First-principles data

Q: What does HSE06 give for interstitial H in amorphous In-Ga-Zn oxide (In:Ga:Zn = 1:4:1) (mean over samples) (remark: a learned potential made the glass; the activation energy is too high, to judge by measurements)?
A: The migration energy for long-range transport measured from the global-minimum site, charge state +1 is 1.46 eV.